DFT results

According to HSE06, CaGe2O5 in Pbam has a net magnetic moment of 0.00 μB per atom.
At the r²SCAN level, Sc5CN4 in I4/m shows a net magnetic moment of 0.00 μB per atom.
At the HSE06 level, Ba3Ga2N4 in Pnna, #52 shows a net magnetic moment of 0.00 μB per atom.
According to r2SCAN+rVV10, NdBrF2 in R-3m, #166 (remark: 4f moments left out) has a net magnetic moment of 0.00 μB per atom.
According to r²SCAN, Sr4GaSi3 in Pmm2, #25 has a net magnetic moment of 0.00 μB per atom.
According to LDA, Li2BaSnTe4 in I-42m, #121 has a net magnetic moment of 0.00 μB per atom.
At the r²SCAN level, LiSr3Tl in Cmcm, #63 (remark: the magnetic order is undecided) shows a net magnetic moment of 0.01 μB per atom.
According to r²SCAN, Zr2CuSi2 in C2/m, #12 has a net magnetic moment of 0.00 μB per atom.
At the r²SCAN level, Sc4Cu3Zn in P4/mmm, #123 shows a net magnetic moment of 0.00 μB per atom.
According to r²SCAN, Ce2Pt8P in Amm2, #38 (remark: the magnetic order is undecided) has a net magnetic moment of 0.17 μB per atom.
According to r²SCAN, 1T-titanium diselenide in P-3m1, #164 has a net magnetic moment of 0.00 μB per atom.
According to r²SCAN, ordered In0.25Ga0.75Te in P6_3mc, #186 has a net magnetic moment of 0.00 μB per atom.
According to r²SCAN, Zn2SbI in I-42d, #122 has a net magnetic moment of 0.00 μB per atom.
According to r2SCAN+rVV10, CsHg2Cl5 in P2_1/m, #11 has a net magnetic moment of 0.00 μB per atom.
According to r2SCAN+rVV10, Hg3BeTe4 in I-42m, #121 has a net magnetic moment of 0.00 μB per atom.
According to r2SCAN+rVV10, La3GaSe6 in Cmc2_1, #36 has a net magnetic moment of 0.00 μB per atom.